With derived from HSE06, and from the study of self-trapping (r²SCAN, with the carrier's self-interaction removed), with any spin-orbit correction, we obtain for Ca₃TeO₆ [No. 163] a computed band gap, with any spin-orbit shift, less the depth of the self-trapped electron's level of 3.02 eV.